When a (110) thin film of VPd2Cu intermetallic (ca. 8 Å thick, outermost copper exchanged for lithium) is calculated with PBEsol, the vacuum work function is 4.06 eV.
When the (010) surface of Ag3SF2 (Immm) (4.9 Å film) is calculated with PBEsol (remark: doubtful), the vacuum work function is 5.22 eV.
We ran rVV10+SOC on a nanosheet of tetragonal UNI (P4/nmm, #129) (2 ML) (remark: doubtful) and found that its vacuum work function is 4.37 eV.
We ran HSE06 on the (10-10) surface of Mg3RhCu2 (P-3m1) (7.6 Å film) and found that its vacuum work function is 3.76 eV.
We ran PBEsol on the (001) surface of YbB12 (Fm-3m) (3.7 Å film) (remark: doubtful) and found that its vacuum work function is 5.90 eV. As measured, YbB12 (phase not stated) has a work function of 4.2 eV (compact sample, effective value at 1900 K, thermionic emission).
When the (101) face of tetragonal RuNi4Al5 intermetallic (P4/m, #83) (film 10.7 angstroms in thickness) is calculated with r2SCAN, the vacuum work function is 4.54 eV.
When the (110) face of tetragonal TiVZn4 intermetallic (P4/mmm, #123) (film 3.8 angstroms in thickness) is calculated with WC, the vacuum work function is 3.45 eV.
When a (110) thin film of CoPtCuAl5 intermetallic (ca. 8 Å thick, outermost aluminum exchanged for titanium) is calculated with PBEsol, the vacuum work function is 4.34 eV.
We ran HISS on the (101) face of tetragonal Sc2ZrGa2 intermetallic (P4/mbm, #127) (film 12.3 angstroms in thickness) and found that its vacuum work function is 3.45 eV.
We ran PBEsol on the (11-20) face of hexagonal HfMoN2 (hafnium molybdenum nitride) (P-6m2, #187) (film 4.4 angstroms in thickness) and found that its vacuum work function is 3.97 eV.
We ran HSE06 on the (110) face of tetragonal Ta3In intermetallic (P4/mmm, #123) (film 7.2 angstroms in thickness) and found that its vacuum work function is 4.73 eV.
We ran SG4 on the (101) face of tetragonal Ti5PdSb2 (titanium palladium antimonide) (I4/mcm, #140) (film 11.5 angstroms in thickness) and found that its vacuum work function is 3.82 eV.
When the (10-10) face of hexagonal SrRh2 intermetallic (P63/mmc, #194) (film 9.3 angstroms in thickness) is calculated with HSE06, the vacuum work function is 2.47 eV.
We ran PBEsol on the (10-11) face of rhombohedral Ir3Zn2 intermetallic (R-3m, #166) (film 7.1 angstroms in thickness) and found that its vacuum work function is 4.95 eV.
When the (100) face of tetragonal Nb2PdSi2 (niobium palladium silicide) (P4/mbm, #127) (film 15.9 angstroms in thickness) is calculated with vdW-DF2, the vacuum work function is 4.13 eV.
When the (10-10) face of hexagonal BaTiBi3 intermetallic (P63/mmc, #194) (film 13.0 angstroms in thickness) is calculated with r2SCAN, the vacuum work function is 3.64 eV.
We ran HSEsol on the (100) surface of Zr3Ta2C5 (C2/m) (4.7 Å film) and found that its vacuum work function is 4.85 eV.
We ran optB86b-vdW on the (0001) face of hcp calcium (film 12.8 angstroms in thickness) and found that its vacuum work function is 3.22 eV. Measurements on Ca (fcc, Fm-3m) find a work function of 2.9 eV.
When the (110) face of tetragonal CoNi3 intermetallic (P4/mmm, #123) (film 5.2 angstroms in thickness) is calculated with r2SCAN, the vacuum work function is 4.83 eV.
We ran PBEsol on the (110) face of tetragonal ruthenium monoboride (I41md, #109) (film 6.0 angstroms in thickness) and found that its vacuum work function is 4.31 eV.
We ran r2SCAN on the (110) face of cubic TaPtCuZn intermetallic (F-43m, #216) (film 17.4 angstroms in thickness) and found that its vacuum work function is 4.69 eV.
We ran r²SCAN+SOC on the (101) face of tetragonal Sr2Cu intermetallic (I4/mcm, #140) (film 5.1 angstroms in thickness) and found that its vacuum work function is 2.43 eV.
We ran HSE06 on the (110) face of tetragonal BSi2P (I-42d, #122) (film 5.3 angstroms in thickness) and found that its vacuum work function is 4.77 eV.
When the (010) face of orthorhombic Cr4N (chromium nitride) (Fdd2, #43) (film 6.9 angstroms in thickness) is calculated with EV93, the vacuum work function is 3.24 eV.